Formula	Symmetry	Functional	Remark	Formation energy per atom [eV per atom]
ordered LiGaS0.75Se1.25	P3m1, trigonal	SevenNet-l3i5 (machine-learned potential)	doubtful: it includes the strain energy of another functional's geometry	-0.6